DFT results

| formula | space group | case | theory | remark | ΔE_f [eV] |
|---|---|---|---|---|---|
| γ-Ge3N4 | Fd-3m | neutral Ge vacancy (6-fold site), 28-atom cell, Ge-rich | DFT (PBEsol) | - | 7.73 |
| ordered Ga0.8Al0.2As | Cm, No. 8 | neutral arsenic self-interstitial (As_i), 30-atom simulation cell, with respect to the elemental phases | DFT (r2SCAN) | doubtful: it includes the strain energy of another functional's geometry | 3.24 |
| willemite-II Si3N4 | - | neutral interstitial lithium (Li_i), 28-atom simulation cell, with respect to the elemental phases | r²SCAN+rVV10 | doubtful: it includes the strain energy of another functional's geometry | 4.65 |
| GaSb | - | neutral gallium-on-antimony antisite defect (Ga_Sb), antimony-rich, 32 atoms/cell | DFT (r2SCAN) | doubtful: it includes the strain energy of another functional's geometry | 1.54 |
| ordered AlP0.5As0.5 | R3m, No. 160 | neutral aluminum-on-phosphorus antisite defect (Al_P) (site 2 of 2), 32-atom simulation cell, with respect to the elemental phases | PET-OMat-S (machine-learned potential) | - | 3.82 |
| Hf2CN | R-3m, No. 166 | neutral nitrogen-on-carbon antisite defect (N_C), 28-atom simulation cell, with respect to the elemental phases | DFT (r2SCAN) | - | -1.50 |
| PbMgSeTe | R3m, No. 160 | neutral missing tellurium atom (v_Te), 28-atom simulation cell, with respect to the elemental phases | PW91 | - | 1.67 |
| ordered W0.75Mo0.25N | P3m1, No. 156 | neutral missing tungsten atom (v_W) (site 3 of 3), 32-atom simulation cell, with respect to the elemental phases | PET-OMAD-S (machine-learned potential) | - | 2.13 |